DFT results

formula & symmetry & system & theory & remark & result \\
\hline
low quartz (silicon dioxide) & - & S_O-V_Si, charge +1, spin 1/2, about C1 symmetry, nucleus: Si with 4 O at 1.59 to 1.66 Å, 2.91 Å from the atom with the most spin & PBEsol on HSE06 geometries & this charge is never the stable one & spin-up minus spin-down electron count in the atom's Voronoi cell 0.003 electrons \\
ZrCl₄/ZrN(100) adsorption system with a bare substrate & - & intact molecule, surface coverage 0.73 nm^-2 & rev-vdW-DF2 & - & shortest Zr_ads–N_surf bond distance 2.14 Å \\
β-Si3N4(0001) with 6.0 Si-H and 6.0 NH per nm² & - & surface Si atom (bonded to H and 2 N, and to O of the adsorbate; 0.1 Å below the adsorbate-free surface's top heavy atom) beside reacted O3 (split into OH (with H from the slab, on Si), O (on Si) and O (on N)), areal coverage of 0.67 per square nanometer & PBEsol ΔSCF on r2SCAN+rVV10 geometries & its lab check passed, but had no case like this; other products may be lower & Si 2p3/2 core ionization energy (relative to the vacuum level of the surface with no adsorbate, calibrated using one experimental peak) 104.58 eV; silicon 2p3/2 core-electron binding energy shift (ΔCEBE) from the same level in the substrate -0.93 eV \\
silicon (Si) & - & Te_Si-Zn_Si, charge +1, spin 1/2, about Cs symmetry, nucleus: Si with 4 Si at 2.35 to 2.36 Å, 3.79 Å from the atom with the most spin, mean of 2 alike & DD-PBE0 on HSE06 geometries & probably depends on the cell's size; the isotropic part lacks core polarization & isotropic hyperfine constant a(²⁹Si) -4.38 MHz; anisotropic part b of the silicon-29 hyperfine interaction (where A∥ = a + 2b) -2.81 MHz \\
rhodium silicide (RhSi) & #62 & P diffusing interstitially, equilibrium configuration P replacing Si (host Si ejected), highest transition state on the [010] path, 6 Rh and 4 Si nearest neighbours, Si sublattice displaced off ideal sites & r2SCAN & rough, from a coarse k-mesh & Ω_rel 16.1 Å^3 \\
P vacancy near the interface of HfO₂ on InP(001) with In surface termination & - & 4.9 Å into the InP from interface 2, the lower cation-terminated (001) face of InP against HfO2, at a site bonded to 4 In & HSE06 & one site in one model; shallow levels aren't counted & equilibrium trap charge state with the Fermi level at Ev of InP 1 e; stable charge state at the CBM of InP -1 e \\
a-Ga-Zn-O (cation ratio Ga:Zn = 2:1) & - & O atom (bonded to 2 Ga and 1 Zn; 3.31 Å from the defect) at an O vacancy holding two H (charge 0; as two H on metals; the missing O was bonded to 2 Ga and 2 Zn; nearest metals Ga at 2.2 Å, Ga at 2.4 Å, Zn at 2.5 Å, Zn at 2.6 Å and Ga at 3.6 Å) & r2SCAN & such values missed their lab check; a learned potential made the glass & ¹⁷O quadrupole coupling constant (C_Q) 4.96 MHz; EFG tensor asymmetry 0.20 \\
magnesia (MgO) & - & N_O-Ti_Mg, charge 0, C4v symmetry, local vibrational mode: the only one, mainly a stretch of Ti-N & PBEsol at r2SCAN's lattice & its lab check passed, but had no case like this & harmonic frequency 762 cm^-1 \\
step CH₃OH* → CH₃O* + H* on TMM-precovered Ru(101̄5) (2.2 TMM/nm²) & - & 1.35 nm² cell, tmm: trimethylenemethane & optB88-vdW//rev-vdW-DF2 & the same calculation in rev-vdW-DF2 missed its lab check on clean surfaces' barriers; the layer has a lower arrangement that the search missed; counts from the reactant's rearranged layer; the top may be too high, as its layer is in a higher form than the reactant's; the search may have missed a lower arrangement of the layer; any barrier to entering the layer is left out & ETS − E(gas-phase reactant) -0.38 eV \\
HZO (HfZrO₄) & #7 & C_O-Si_Hf, polar orthorhombic phase, Hf and Zr in alternate (001) planes, charge +1, spin 1/2, on the O site with 2 Hf and 1 Zr at a mean 2.11 Å, about C1 symmetry, nucleus: O with 2 Zr at 2.02 to 2.16 Å and 1 Hf at 2.08 Å, 2.78 Å from the atom with the most spin & HSE06 & - & ¹⁷O isotropic hyperfine coupling constant -8.91 MHz; uniaxial hyperfine constant b of the oxygen-17 nucleus (A∥ = a + 2b) -3.62 MHz; ¹⁷O NQCC 1.55 MHz; asymmetry parameter of the electric-field-gradient (EFG) tensor 0.42; spin-up minus spin-down electron count in the atom's Voronoi cell 0.023 electrons; Ns↑ − Ns↓ in the atom's PAW sphere 0.001 electrons \\
amorphous InGaZnO4 with 6.9 OH per nm² & - & band of the Ga-O stretch of OH bonded to Ga (mixed with the rock of CH3 bonded to Ga; the higher in wavenumber of 2 such; one mode per cell) at the reacting site before the step O-GaMe2* + H2O → O-GaMe(OH)* + CH4 (earlier: GaMe3 binds at O-H and loses Me as CH4), 1.2 nm² cell & r2SCAN+rVV10 & not checked against measurements; one small patch, and a learned potential made the glass & per-cell infrared absorption intensity for light polarized normal to the surface 11 km/mol \\
BCl3 adsorbed on AlN(0001), with three F for every four top Al atoms & - & coverage 1.00 per nm², intact & RPBE-D3//r2SCAN+rVV10 & not checked against measurements; the slab has an unscreened polarization field; a bond of the surface opens & adsorbate binding energy Eb (more negative = stronger binding) -1.70 eV \\
bare bixbyite Sc₂O₃(111) surface & - & reaction Sc* + TiF4(g) → [1 Ti in Sc's place, with 1 F adsorbed]* + ScF3(g) at a top Sc atom (originally bonded to 5 O), A = 1.67 nm² per surface cell & RPBE//r2SCAN+rVV10 & not checked against measurements & energy of reaction for the conversion -0.04 eV \\
acac ligand detachment from Mo(acac)3* to give Mo(acac)2* + acac* on Mo(110) with H preadsorbed at 9.1 × 10¹⁴ atoms/cm² & - & 1.75 nm² cell, acac: acetylacetonate & rev-vdW-DF2 & - & Mo–O distance in the transition state, breaking bond 2.89 Å; imaginary frequency of the transition state (magnitude, rigid slab) 95 cm^-1; q_Bader(ads) at the TS -2.46 e; ΔZPE‡ (forward) -0.04 eV \\
Ti₅Si₃(0001), Si/Ti-terminated: cyclo[CH(SiI₂)CHCHCHCH]* → cyclo[CH(SiI)CHCHCHCH]* + I* & - & - & harmonic transition-state theory on r2SCAN+rVV10//rev-vdW-DF2 & the same calculation in rev-vdW-DF2 missed its lab check on barriers; run without spin, with rev-vdW-DF2's change with spin added; the program warned about an electronic state; the surface itself rearranges & log10 of the reverse rate constant in s⁻¹ at 300 °C, per site at unit coverages -9.3 \\
In-Ga-Zn oxide (amorphous, 2:1:1 metal atomic ratio) & - & Zn atom (neighbours O at 1.87, 1.87 and 1.99 Å; nearest metal Zn at 2.86 Å; 2.24 Å from the defect) at an O vacancy (charge +2; the missing O was bonded to 1 In, 2 Ga and 1 Zn; nearest metals In at 1.9 Å, Ga at 2.2 Å, Zn at 2.2 Å, Ga at 2.3 Å and Zn at 2.9 Å) & LAK on r2SCAN geometries & such values missed their lab check; a learned potential made the glass & C_Q(⁶⁷Zn) 47.8 MHz; EFG tensor asymmetry 0.69 \\
elementary step *SiH₂Cl₂ → *SiHCl₂ + *H on Si-terminated C54-TiSi₂(111) in the presence of 4.4 preadsorbed CH₃CH(CH₃)O per nm² & - & lateral cell area: 1.36 nm² & optB88-vdW//rev-vdW-DF2 & the same calculation in rev-vdW-DF2 missed its lab check on clean surfaces' barriers; the surface itself rearranges; the layer rearranges into a lower form than its reference; an adsorbed state may be short-lived; the layer has a lower arrangement that the search missed; counts from the reactant's rearranged layer; the top may be too high, as its layer is in a higher form than the reactant's; the search may have missed a lower arrangement of the layer; getting through the layer probably has a higher barrier & transition-state energy relative to the adsorbed reactant 1.24 eV \\
hydrogen interstitial (H_i) in a-In-Sn-Zn-O with In:Sn:Zn = 4:1:1 & - & EF at the CBM, referenced to ½H₂ & HISS & a learned potential made the glass; not checked against measurements; some of its traps are shallow in r2SCAN, and may ionise in a larger cell & std. dev. of formation energy over sites, q = -1 0.55 eV \\
TeO₂ in the amorphous state & - & reaction Te-O + HF → Te-F + H-O of one molecule with one Te-O bond, at a representative 1.91 Å Te–O bond, attacked Te coordinated by 3 O, leaving O by 2 Te, Te–O–Te angle 131°, before adsorption of the molecule & r2SCAN+rVV10 & a learned potential made the glass & partial charge of the attacked tellurium from Bader analysis 2.27 e; net atomic charge of the leaving O from Bader analysis -1.20 e \\
SiH₃Cl(ads) → SiH₃(ads) + Cl(ads) on Ni-terminated δ-Ni₂Si(100) (axes b < a < c), Si-precovered at 13.4 nm⁻² & - & lateral cell area: 1.05 nm² & optB88-vdW//rev-vdW-DF2 & not checked against measurements; the surface itself rearranges & surface reaction energy ΔE, each adsorbate in its own cell -1.24 eV \\
InAl₇N₈ & #8 & Au_In defect, ordered alloy & DD-RSH-CAM & - & d_min(Au–N), q = -1 2.15 Å; off-center distance of the Au dopant, charge state -1 0.12 Å; d_min(Au–N), q = -2 2.15 Å; off-center distance of the Au dopant, charge state -2 0.30 Å \\
amorphous In-Zn oxide (In:Zn = 1:2) & - & O atom (bonded to 2 In and 2 Zn; 3.33 Å from the defect) at interstitial H (charge -1; as H on metal; nearest metals Zn at 1.6 Å, Zn at 1.9 Å, In at 2.2 Å, Zn at 3.0 Å and In at 3.4 Å) & LAK on r2SCAN geometries & such values missed their lab check; a learned potential made the glass; usually not the lowest form at this charge & ¹⁷O quadrupole coupling constant (C_Q) 2.41 MHz \\
Zn/Al(110) (single adatom) & - & - & transition-state theory on RPBE with r2SCAN+rVV10's prefactor & the same calculation in r2SCAN+rVV10 missed its lab check on barriers & per-path rate constant for hopping in the direction with the second-lowest barrier at 25 °C 36000 s⁻¹; per-path rate constant for hopping in the direction with the second-lowest barrier at 100 °C 1.4e+06 s⁻¹; per-path rate constant for hopping in the direction with the second-lowest barrier at 250 °C 9.8e+07 s⁻¹; per-path rate constant for hopping in the direction with the second-lowest barrier at 400 °C 1e+09 s⁻¹ \\
organosilicate glass (SiCOH) with CH3/Si = 1/3 (Si₃₀C₁₀O₅₅H₃₀ model) & - & reaction Si-CH3 + CH3OH → Si-OCH3 + CH4 of one molecule with one Si-CH3 bond, attack at the Si of one SiO3C1 unit, 1.83 Å bond picked for low final-state energy, leaving C attached to 3 H and 1 Si at 110°, 111° and 112° to this bond & r2SCAN on r2SCAN+rVV10 geometries & not checked against measurements; the glass is a bond-switching model & energy of the molecular precursor state relative to the gas-phase molecule plus the empty glass -0.16 eV \\
fluorinated anatase TiO2(101), with 5.2 terminal F and 5.2 bridging F per nm² & - & recoil ejection of O from the surface, outward normal impulse on the oxygen atom, bound to the surface via 3 titanium neighbors and recessed 1.99 Å from the highest atom, 1.16 nm² simulation cell at 0 K & r2SCAN+rVV10 on r2SCAN geometries & not checked against measurements & neutral O removal energy at frozen geometry 8.68 eV \\
reaction Ni(cyclo[CCHCHCHCH])(Cp)* → Ni(Cp)* + cyclo[CCHCHCHCH]* on Ni(111) & - & - & harmonic transition-state theory on RPBE//rev-vdW-DF2 & an adsorbate's ring lies on the surface, and has nearly left its metal; no saddle, and the path may rise further & decadic logarithm of the forward rate coefficient in s⁻¹ at 200 °C 0.1; decadic logarithm of the forward rate coefficient in s⁻¹ at 300 °C 2.3; decadic logarithm of the forward rate coefficient in s⁻¹ at 400 °C 3.8 \\
the gas-phase dissociation Sc(NH2)(NEtMe)2⁻ → Sc(NEtMe)2 + NH2⁻ & - & - & ωB97M-V//ωB97X-D3(BJ) & not checked against measurements & ΔE of dissociation at 0 K 3.81 eV \\
amorphous In-Ga-Zn oxide (In:Ga:Zn = 3:2:1) & - & Ga atom (neighbours O at 1.81, 1.85 and 1.93 Å; H at 1.66 Å; nearest metal In at 3.16 Å; 1.66 Å from the defect) at an O vacancy holding one H (charge +1; as H on metal; the missing O was bonded to 2 In, 1 Ga and 1 Zn; nearest metals Ga at 1.9 Å, Zn at 2.1 Å, In at 2.3 Å, In at 2.7 Å and In at 3.2 Å) & r2SCAN & not checked against measurements; a learned potential made the glass; without the cell's charged background, about 0.2 eV higher per unit of positive charge; with the core hole its sign may differ & Ga 1s binding energy shift in the initial-state approximation, relative to the Ga mean in the pristine film 0.40 eV; Ga 1s binding energy shift without final-state effects, relative to the same atom in the absence of the defect 0.39 eV \\
p(2×2)-O on Ir(111) at a quarter monolayer in fcc hollows & - & band of the Ru-C stretch of CH bonded to two C and Ru (one mode per cell) at the reacting site after the step RuCp2 → C10H9Ru* + H* (RuCp2 dissociates at a C-H bond of a ring), A_cell = 1.0 nm² & PBEsol & the product may have lower forms & mean length of the bonds involved in the stretch 2.158 Å \\
a-In-Zn-O (cation ratio In:Zn = 5:1) & - & O atom (of a hydroxyl; neighbours Zn at 1.96 Å (which has 4 O), In at 2.21 Å (6 O), In at 2.39 Å (6 O); H at 1.009 Å; 1.01 Å from the defect) at interstitial H (charge +1; as a hydroxyl; nearest metals Zn at 2.4 Å, In at 2.6 Å, In at 2.7 Å, In at 2.8 Å and Zn at 2.8 Å) & LAK ΔSCF on r2SCAN geometries & a learned potential made the glass; without the cell's charged background, about 0.2 eV higher per unit of positive charge & ΔEB(O 1s) with respect to the pristine-film O average 1.39 eV \\
Al₂O₃/SiO₂ (IL)/Si(001) & - & O atom (bonded to 2 Si at 1.62 to 1.68 Å with an angle of 132°; 3.5 Å from the defect's centre; 0.8 Å into the amorphous SiO2 from the Si/SiO2 interface at the channel's upper face) at a Si dangling bond (backed by three Si) (charge -1; 0.2 Å into the Si from the Si/SiO2 interface at the channel's upper face) in a stack & HSE06 ΔSCF & atoms' shifts narrowly missed their lab check; one small model of the interface & O 1s XPS chemical shift from the mean line inside the amorphous SiO₂ on the top face of the channel in the defect-free stack -1.67 eV \\
pristine (010) facet of Pnma NiSi (smallest lattice constant b) & - & Ti atom (in I2Ti; bonded to 2 I, and to 3 Si and 3 Ni of the surface) of reacted TiI4 (split into I2Ti (on Ni and Si), I (on Si) and I (on Ni)), areal coverage of 0.89 per square nanometer & RPBE ΔSCF on r2SCAN+rVV10 geometries & not checked against measurements; the thin slab distorts; the surface is metastable, as it has a lower form; other products may be lower; less sure for a transition metal in a compound & core-level Ti 2p3/2 binding-energy shift (relative to Ti bonded to 4 I in gaseous titanium tetraiodide, after adding the adsorbate-free surface's work function) -4.07 eV \\